First-principles data

When a lithium dopant on a silver site (LiAg) in Ba3Ag2 (No. 148) (1 in 12) is calculated with GGA-PBEsol, the substitution energy is 0.62 eV. When Zn substituting for Sn in 4H-SnS2 (P63mc) (1 in 8) is calculated with r²SCAN+rVV10, the substitution energy is 2.23 eV. We ran OFR2 on a tin dopant on an antimony site (SnSb) in CaPt5Sb (No. 2) (1 in 6) (remark: doubtful: it includes the strain energy of another functional's geometry) and found that its substitution energy is -0.08 eV. We ran MACE-MPA-0 (machine-learned potential) on a mercury dopant on a cadmium site (HgCd) (next to 1 S and 3 Se) in ordered Mg0.5Cd0.5S0.75Se0.25 (No. 156) (1 in 8) and found that its substitution energy is 0.91 eV.